DFT results

| Formula | Symmetry | Functional | ΔEf [eV per atom] |
|---|---|---|---|
| ScTi(BO3)2 | P2/c | hybrid DFT (HSE06) | -3.00 |
| Bi3S4Cl | R3m | DFT (r2SCAN) | -0.53 |
| LaIn14As | P4/mmm | r2SCAN+rVV10 | -0.21 |
| SnSb2 | Cmmm | r2SCAN+rVV10 | 0.04 |